{"formula": "scandium chromium oxide (ScCrO4)", "sg": "No. 141", "case": "I41/amd starting geometry", "xc": "DFT (PBEsol)", "calculated band-gap energy [eV]": 0.00}
{"formula": "GaAlB6N8", "sg": "Pmm2", "case": "at 1 GPa", "xc": "DFT (LDA)", "calculated direct band gap [eV]": 2.366}